the reaction Ru(Me-amd)2(CO)2* → Ru(Me-amd)(CO)2* + Me-amd* on Ru(0001) precovered with 10.1 H per nm², 1.59 nm² cell, Me-amd: N,N'-dimethylacetamidinate by harmonic transition-state theory on r2SCAN+rVV10//rev-vdW-DF2 (remark: the same calculation in rev-vdW-DF2 missed its lab check on clean surfaces' barriers; the search may have missed a lower arrangement of the layer; DFT didn't follow the whole path; may be too fast, as any rise to the separated fragments isn't counted) -> log10 of the forward rate constant in s⁻¹ (200 °C) 10.3, log10 of the forward rate constant in s⁻¹ (300 °C) 10.9, log10 of the forward rate constant in s⁻¹ (400 °C) 11.2, log10 of the reaction probability per collision from the gas (300 °C, if the layer doesn't block it) 0.0